Computed values

Cl-for-H exchanged 4H-SiC(000-1) (9.2 per nm²) starting from one H on every top C (0.98 nm² slab cell) was studied in r2SCAN+rVV10 (remark: a rebuilt layer, which a real surface needn't reach; from a provisional projection; on the hexagonally stacked one of this polytype's two terraces), where its mean ICOHP of the intact Si–C back bonds before modification, for surface Si bonded to 1 Cl of the added atoms equals -7.27 eV and its ICOHP_avg,after of retained Si–C back bonds for surface Si coordinated by 1 added Cl equals -7.05 eV.